1. Al₃BN₄ (P-43m, #215), ε_biax = +0.5% in the (110) plane: PBEsol strain-induced change in total energy 0.741 meV per atom, average in-plane normal stress (+ tensile, − compressive) 2.560 GPa